{"compound": "GaBa4ON3", "space_group": "#61", "method": "r²SCAN", "hole eff. mass (c direction) [mₑ]": 0.97, "a-axis hole mass m_h,a [mₑ]": 0.97}
{"compound": "SnInAu4Sb2", "space_group": "#139", "method": "r²SCAN", "V_zz at the Sb nucleus [×10²¹ V/m²]": 4.34, "Sb-site field-gradient asymmetry parameter": 0.00, "size of the Sb NMR quadrupolar coupling C_Q [MHz]": 57.0, "highest-frequency Sb NQR line [MHz]": 17.1}
{"compound": "Th3PN3", "space_group": "#148", "method": "r²SCAN", "V_zz at the N nucleus [×10²¹ V/m²]": 0.95, "N-site field-gradient asymmetry parameter": 0.67, "size of the N NMR quadrupolar coupling C_Q [MHz]": 0.468, "highest-frequency N NQR line [MHz]": 0.430}
{"compound": "C2H8BiGeNS4", "space_group": "#4", "method": "r2SCAN+rVV10", "formation energy per atom [eV per atom]": -0.31}
{"compound": "PbBa3O4", "space_group": "#12", "method": "r²SCAN", "rate of change of the band gap with pressure [meV/GPa]": -15.3, "calculated band gap volume deformation potential [eV]": 0.87, "calculated volume deformation potential of the minimum direct band gap [eV]": 1.39, "bulk modulus under hydrostatic loading [GPa]": 57.1}
{"compound": "Sr7Ag2Al6F34", "space_group": "C2/m", "method": "r²SCAN", "ΔE_hull [meV per atom]": 2, "cohesive energy (E_coh) [eV per atom]": 5.25, "mass density [g cm⁻³]": 4.32}
{"compound": "InPd2Hf2Sb", "space_group": "#122", "method": "HSE", "calculated smallest direct band-gap energy E_g,dir [eV]": 0.55, "calculated band gap in the presence of spin-orbit coupling [eV]": 0.55, "calculated min. direct gap (incl. SOC) [eV]": 0.55}
{"compound": "Al2Y6La", "space_group": "#12", "method": "r²SCAN", "elastic modulus c46 [GPa]": -0.1}
{"compound": "Ga6Cu3Y2", "space_group": "#189", "method": "r²SCAN", "minimum Cu–Ga interatomic distance [Å]": 2.37, "minimum Y–Cu interatomic distance [Å]": 3.11}
{"compound": "Mg8Mn3O11", "space_group": "R-3m", "method": "HSE", "calculated smallest direct band-gap energy E_g,dir [eV]": 4.12}
{"compound": "TiAg2Tl2S4", "space_group": "#132", "method": "r2SCAN+rVV10", "calculated smallest direct band-gap energy E_g,dir [eV]": 1.88, "calculated band gap in the presence of spin-orbit coupling [eV]": 1.33}
{"compound": "CeOs2Si2", "space_group": "I4/mmm", "method": "r²SCAN", "magnetization [T]": 0.13, "spin polarisation P(E_F) [%]": 41}
{"compound": "CuInZrS3", "space_group": "P21/m", "method": "r²SCAN", "rate of change of the band gap with pressure [meV/GPa]": -23.2, "calculated band gap volume deformation potential [eV]": 0.85, "calculated volume deformation potential of the minimum direct band gap [eV]": 0.56, "bulk modulus under hydrostatic loading [GPa]": 36.7}
{"compound": "SnPdSc", "space_group": "#189", "method": "r²SCAN", "lightness (L*)": 77, "CIE 1976 a* coordinate": -4, "b* coordinate in CIELAB colour space": 2, "C* (CIELAB color)": 4}
{"compound": "La2SiO4Se", "space_group": "Pbcm", "method": "HSE", "calculated smallest direct band-gap energy E_g,dir [eV]": 3.83, "calculated band gap in the presence of spin-orbit coupling [eV]": 3.73}
{"compound": "D019 Mn3Ga", "space_group": "P63/mmc", "method": "r²SCAN", "volume-normalized absorption cross section of a small nanosphere in water (400–700 nm) [μm²/μm³]": 15, "volume-normalized absorption cross section of a small nanosphere in water (700–1350 nm) [μm²/μm³]": 6.0}
{"compound": "ordered MnTe0.5Se1.5", "space_group": "#164", "method": "r2SCAN+rVV10", "on-site magnetic moment m_Te [μB]": -0.22, "on-site magnetic moment m_Se [μB]": -0.18}
{"compound": "BiPd12Y3", "space_group": "#123", "method": "r²SCAN", "elastic modulus c11 [GPa]": 198, "elastic modulus c12 [GPa]": 109, "elastic modulus c13 [GPa]": 112, "elastic modulus c33 [GPa]": 193, "elastic modulus c44 [GPa]": 68.9, "elastic modulus c66 [GPa]": 65.4}
{"compound": "Al3NbTi4", "space_group": "#123", "method": "r²SCAN", "3d orbital population per Ti atom (occupied states)": 2.9, "E_F-referenced center of mass of the occupied Ti 3d partial DOS [eV]": -1.52, "4d orbital population per Nb atom (occupied states)": 4.5, "E_F-referenced center of mass of the occupied Nb 4d partial DOS [eV]": -1.64, "3p orbital population per Al atom (occupied states)": 2.5, "E_F-referenced center of mass of the occupied Al 3p partial DOS [eV]": -2.77}
{"compound": "IrY2B6", "space_group": "#55", "method": "r²SCAN", "mean Y Bader volume [Å³]": 12.5, "mean Ir Bader volume [Å³]": 16.9, "mean B Bader volume [Å³]": 9.1}
{"compound": "Cd2PuLaSb2O2", "space_group": "#99", "method": "r²SCAN", "maximum local spin magnetic moment μ_spin within a sphere [μB]": 4.42}
{"compound": "Zr3ScC2", "space_group": "#164", "method": "r²SCAN", "size of the Zr NMR quadrupolar coupling C_Q [MHz]": 8.37, "highest-frequency Zr NQR line [MHz]": 2.22}
{"compound": "Hf2ON2", "space_group": "#1", "method": "r2SCAN shifted to the HSE06 gap", "RI at 589 nm (vibration direction 30° from b)": 2.56, "principal refractive index at 589 nm (52° from a)": 2.57, "principal refractive index at 589 nm (40° from a)": 2.58}
{"compound": "Ta2Mg3CaN6", "space_group": "#12", "method": "r2SCAN + SOC", "spin splitting of the valence band [meV]": 0.00, "spin-splitting parameter α of the valence band [eV Å]": 0.00, "conduction-band spin splitting Δ_c [meV]": 0.00, "spin-splitting parameter α of the conduction band [eV Å]": 0.00}
{"compound": "Sc2Y2Ge2C", "space_group": "#139", "method": "r²SCAN", "elastic modulus c11 [GPa]": 216, "elastic modulus c12 [GPa]": 36.1, "elastic modulus c13 [GPa]": 33.9, "elastic modulus c33 [GPa]": 188, "elastic modulus c44 [GPa]": 55.4, "elastic modulus c66 [GPa]": 78.0}
{"compound": "C12H14O4S", "space_group": "P21", "method": "r2SCAN+rVV10 shifted to the HSE06 gap", "direct absorption edge (α = 1 μm⁻¹) [eV]": 4.82, "calculated onset energy in excess of the band gap E_g [eV]": 0.06, "direct absorption edge (α = 10 μm⁻¹) [eV]": 4.93, "α_dir(589 nm) [per μm]": 0.00, "ideal solar cell efficiency for a 0.5 μm thick absorber with direct absorption only [%]": 0.0}
{"compound": "Mo3TiK2O12", "space_group": "#166", "method": "HSE", "calculated VBM–CBM gap [eV]": 3.15}
{"compound": "Li2(BH4)(NH2)", "space_group": "R-3", "method": "r2SCAN shifted to the HSE06 gap", "real part of the refractive index at 589 nm with the electric field perpendicular to c": 1.55, "refractive index along the c axis at 589 nm": 1.54}
{"compound": "SrMgGaAl2", "space_group": "Imm2", "method": "r²SCAN", "interband ε_2 at 0.5 eV": 16, "interband ε_2 at 0.75 eV": 20, "interband ε_2 at 1 eV": 21, "interband ε_2 at 1.25 eV": 23, "interband ε_2 at 1.5 eV": 26, "interband ε_2 at 2 eV": 28}
{"compound": "AuHf3", "space_group": "#223", "method": "r²SCAN", "volume-normalized absorption cross section of a small nanosphere in water (400–700 nm) [μm²/μm³]": 16, "volume-normalized absorption cross section of a small nanosphere in water (700–1350 nm) [μm²/μm³]": 3.6}
{"compound": "BaCu2SnSe4", "space_group": "I222", "method": "r2SCAN+rVV10", "rate of change of the band gap with pressure [meV/GPa]": -87.2, "calculated band gap volume deformation potential [eV]": 2.70, "calculated volume deformation potential of the minimum direct band gap [eV]": 2.70, "bulk modulus under hydrostatic loading [GPa]": 30.9}
{"compound": "Nb2FePtSn2", "space_group": "I-42d", "method": "r²SCAN", "electron effective mass [mₑ]": 0.32}